| Compound | Case | Theory | Normal component of the MgF2 kinetic energy after 8.86 fs [eV] | Normal component of the MgF2 kinetic energy after 18.44 fs [eV] | Normal component of the MgF2 kinetic energy after 28.82 fs [eV] | Normal component of the MgF2 kinetic energy after 41.1 fs [eV] | Normal component of the MgF2 kinetic energy after 57.71 fs [eV] | Normal component of the MgF2 kinetic energy after 78.86 fs [eV] |
|---|---|---|---|---|---|---|---|---|
| bare MgO(100) modified by 2:1 F-for-O replacement (0.7/nm²) | recoil ejection of MgF2 from the surface, one trajectory at a recoil energy of 11.7 eV, collective outward-normal kick to MgF2 including bridging ligands, 4 Mg-O and 5 F-Mg surface bonds, Mg 1.41 Å below the highest atom, 1.41 nm² cell, 0 K | r2SCAN molecular dynamics | 10.56 | 8.43 | 6.16 | 4.06 | 2.26 | 1.17 |